First-principles data

r2SCAN+rVV10 run on α-cristobalite SiO2(101) at a hydroxyl coverage of 4.9 nm⁻² (one OH per silanol Si), reaction La-O-H* + GaMe3 → La-O-GaMe2* + CH4 (next cycle's ligand exchange; following O-H* + LaCp3 → O-La(C5H5)2* + CpH and then O-La(C5H5)2* + H2O → O-La(C5H5)(OH)* + CpH and then O-La(C5H5)(OH)* + H2O → O-La(OH)2* + CpH; the grafted La is bonded to two O and two OH of the surface), lateral cell size 1.63 nm² (remark: the starting surface has a lower form) finished: saddle-point distance R(H···C) of the bond formed in the reaction = 1.42 Å, saddle-point distance R(Ga···O) of the bond formed in the reaction = 1.94 Å, TS bond length of the scissile O-H bond = 1.26 Å, TS bond length of the scissile Ga-C bond = 2.22 Å, transition-state ν_imag (lower bound) = 1356 cm-1